Computed values

| compound | symmetry | system | theory | mean separation of the defect's nitrogen atom from 2 neighbouring oxygen atoms [Å] |
|---|---|---|---|---|
| monoclinic HfO2 | P21/c | In on Hf's site next to N on O's site, charge +3, at a 3-fold site of O, C1 symmetry | HSE06 at r2SCAN's lattice | 1.347 |